Computed values

gaseous MoO(NH2), name: amidooxomolybdenum by ωB97M-V//ωB97X-D3(BJ) → Mo 5s character of the added electron's orbital in the geometry-optimised anion 64 %, Mo 4d character of the added electron's orbital in the geometry-optimised anion 25 %, O 2p character of the added electron's orbital in the geometry-optimised anion 4 %, excess-electron MO fraction outside the free atoms' occupied AO shells (optimized anion) 6 %, r$_{rms}$ of the extra electron's orbital in the relaxed anion 2.3 Å
gaseous Mo(cod), name: (1,5-cyclooctadiene)molybdenum by ωB97M-V//ωB97X-D3(BJ) (remark: a ground state's spin is unsure; spin-contaminated) → Mo 5s character of the added electron's orbital in the geometry-optimised anion 53 %, Mo 4d character of the added electron's orbital in the geometry-optimised anion 22 %, excess-electron MO fraction outside the free atoms' occupied AO shells (optimized anion) 19 %, r$_{rms}$ of the extra electron's orbital in the relaxed anion 2.7 Å
gaseous Mo(C6H6), name: (benzene)molybdenum by ωB97M-V//ωB97X-D3(BJ) → Mo 5s character of the added electron's orbital in the geometry-optimised anion 74 %, excess-electron MO fraction outside the free atoms' occupied AO shells (optimized anion) 23 %, r$_{rms}$ of the extra electron's orbital in the relaxed anion 3.1 Å
gaseous MoO(OEt), name: ethoxooxomolybdenum by ωB97M-V//ωB97X-D3(BJ) → Mo 5s character of the added electron's orbital in the geometry-optimised anion 64 %, Mo 4d character of the added electron's orbital in the geometry-optimised anion 27 %, O 2p character of the added electron's orbital in the geometry-optimised anion 5 %, r$_{rms}$ of the extra electron's orbital in the relaxed anion 2.2 Å
gaseous MoO(OMe), name: methoxooxomolybdenum by ωB97M-V//ωB97X-D3(BJ) → Mo 5s character of the added electron's orbital in the geometry-optimised anion 66 %, Mo 4d character of the added electron's orbital in the geometry-optimised anion 26 %, O 2p character of the added electron's orbital in the geometry-optimised anion 5 %, r$_{rms}$ of the extra electron's orbital in the relaxed anion 2.2 Å
gaseous Mo(CO)(PF3), name: carbonyl(trifluorophosphine)molybdenum by ωB97M-V//ωB97X-D3(BJ) → Mo 5s character of the added electron's orbital in the geometry-optimised anion 56 %, Mo 4d character of the added electron's orbital in the geometry-optimised anion 33 %, excess-electron MO fraction outside the free atoms' occupied AO shells (optimized anion) 8 %, r$_{rms}$ of the extra electron's orbital in the relaxed anion 2.1 Å
gaseous Mo(C2H4), name: (ethylene)molybdenum by ωB97M-V//ωB97X-D3(BJ) (remark: a ground state's spin is unsure; spin-contaminated) → Mo 5s character of the added electron's orbital in the geometry-optimised anion 77 %, excess-electron MO fraction outside the free atoms' occupied AO shells (optimized anion) 18 %, r$_{rms}$ of the extra electron's orbital in the relaxed anion 3.0 Å